First-principles data

Formula  Space group  System  Theory  Result  lab value
BaMn2Cu3GeAs2  P4mm  -  r2SCAN meta-GGA  density 6.71 g/cm³; energy above competing phases 113 meV/atom; cohesive energy 3.75 eV/atom; states at Fermi level 0.37 per eV per atom  -
NaLuGe  P63/mmc  -  r2SCAN meta-GGA  density 6.88 g/cm³; cohesive energy 3.63 eV/atom; states at Fermi level 0.063 per eV per atom  -
GeV4S8  F-43m  -  r2SCAN+rVV10  density 3.84 g/cm³; cohesive energy 4.78 eV/atom  density = 3.932 g/cm³ (cubic, calculated from X-ray cell)
YNbO3  Pbcm  -  r2SCAN meta-GGA  density 6.04 g/cm³; energy above competing phases -36 meV/atom; cohesive energy 7.13 eV/atom  -
Na3Cd4VS8  P-4  -  r2SCAN+rVV10  density 3.41 g/cm³; energy above competing phases 94 meV/atom; cohesive energy 3.31 eV/atom  -
Na15Sn4ReO18F2  P-1  -  r2SCAN+rVV10  density 4.64 g/cm³; energy above competing phases 36 meV/atom; cohesive energy 4.33 eV/atom  -
MgReN3  Cmme  -  r2SCAN meta-GGA  density 4.62 g/cm³; cohesive energy 5.08 eV/atom  -
BiFe3O6  P21/c  -  r2SCAN+U+rVV10  density 6.90 g/cm³; energy above competing phases 43 meV/atom  -
L12 Fe3Ga  -  -  r2SCAN meta-GGA  density 8.16 g/cm³; energy above competing phases -26 meV/atom; cohesive energy 4.33 eV/atom; states at Fermi level 0.39 per eV per atom  -
GdInO2  C2/m  -  r2SCAN meta-GGA  density 7.74 g/cm³; energy above competing phases 59 meV/atom; cohesive energy 5.68 eV/atom; states at Fermi level 0.09 per eV per atom  -
Fe4Hf3O12  R3m  -  r2SCAN+U  density 6.86 g/cm³  -
BaTiO  P2  -  r2SCAN meta-GGA  density 3.68 g/cm³; cohesive energy 5.05 eV/atom; states at Fermi level 0.55 per eV per atom  -
Nb4V12SiB9  P4/mcc  -  r2SCAN meta-GGA  density 6.38 g/cm³; energy above competing phases 57 meV/atom; cohesive energy 6.18 eV/atom; states at Fermi level 0.48 per eV per atom  -
Fe2GaAl5  Cmmm  spin-restricted  r2SCAN meta-GGA  density 4.29 g/cm³; cohesive energy 3.97 eV/atom  -
Co3Pd2O7  P3  -  r2SCAN meta-GGA  density 7.13 g/cm³; energy above competing phases 71 meV/atom; cohesive energy 4.48 eV/atom; states at Fermi level 0.24 per eV per atom  -
MgWMo2Se6  P1  -  r2SCAN+rVV10  density 6.87 g/cm³; energy above competing phases 176 meV/atom; cohesive energy 4.51 eV/atom  -
zinc-blende gallium bismuthide  -  -  r2SCAN+rVV10  density 7.34 g/cm³; cohesive energy 2.78 eV/atom; states at Fermi level 0.051 per eV per atom  -
Nb2VO7  C2  -  r2SCAN+U+rVV10  density 4.39 g/cm³; energy above competing phases 45 meV/atom  -
GeW2O7  P21  -  r2SCAN+U+rVV10  density 8.32 g/cm³; energy above competing phases 49 meV/atom  -
PtZn2  P63/mmc  spin-restricted  r2SCAN meta-GGA  density 12.52 g/cm³; cohesive energy 3.29 eV/atom; states at Fermi level 0.291 per eV per atom  -
ZnSn2Sb2  C2/m  -  r2SCAN+rVV10  density 5.68 g/cm³; cohesive energy 2.87 eV/atom; states at Fermi level 0.004 per eV per atom  -
Cu5TeS4  R3m  -  r2SCAN+rVV10  density 5.25 g/cm³; energy above competing phases 29 meV/atom; cohesive energy 3.77 eV/atom; states at Fermi level 0.42 per eV per atom  -
Ti4O3N2  C2/m  -  r2SCAN meta-GGA  density 4.91 g/cm³; energy above competing phases 55 meV/atom; cohesive energy 6.66 eV/atom; states at Fermi level 0.32 per eV per atom  -
Ru3H  P63/mmc  -  r2SCAN meta-GGA  density 11.85 g/cm³; cohesive energy 5.24 eV/atom; states at Fermi level 0.643 per eV per atom  -
CdMoTe2  R-3c  -  r2SCAN+rVV10  density 6.76 g/cm³; energy above competing phases 195 meV/atom; cohesive energy 3.28 eV/atom; states at Fermi level 0.29 per eV per atom  -
Sc2Ti3Be2B8N2  P-3m1  -  DFT (PBEsol)  density 4.19 g/cm³; energy above competing phases 20 meV/atom; states at Fermi level 0.20 per eV per atom  -
dinickel boride  Fm-3m  -  r2SCAN meta-GGA  density 7.62 g/cm³; energy above competing phases 38 meV/atom; cohesive energy 5.42 eV/atom; states at Fermi level 0.40 per eV per atom  Ni2B (CuAl2 type, I4/mcm): density = 7.9 g/cm³
Sn8SeS7  R3  -  r2SCAN+rVV10  density 4.95 g/cm³; energy above competing phases 54 meV/atom; cohesive energy 3.71 eV/atom  -
In2RuMoSe6  P-1  spin-restricted  r2SCAN+rVV10  density 6.13 g/cm³; cohesive energy 4.00 eV/atom; states at Fermi level 0.068 per eV per atom  -
IrTaO5  P21/c  -  r2SCAN+rVV10  density 9.64 g/cm³; energy above competing phases 68 meV/atom; cohesive energy 6.24 eV/atom; states at Fermi level 0.25 per eV per atom  -
FeHfTe2  P3m1  -  r2SCAN meta-GGA  density 7.30 g/cm³; energy above competing phases 208 meV/atom; cohesive energy 4.43 eV/atom; states at Fermi level 0.33 per eV per atom  -
PbY2Te4  Pnma  spin-restricted  r2SCAN+rVV10  density 6.25 g/cm³; cohesive energy 4.42 eV/atom  -